formula & symmetry & case & functional & remark & VBM depth below vacuum [eV] & expt. \\
\hline
fluorite CdF2 & Fm-3m & (111) surface, 15.8 Å film & HSE06@PBE & - & 9.96 & CdF2 (Fm-3m): ionisation energy = 11.7 eV (photoemission threshold, Ar-sputtered and annealed surface, UPS) \\
Ga$_2$TeSe & - & two-dimensional (2D) nanosheet & DFT-LDA & doubtful & 5.14 & - \\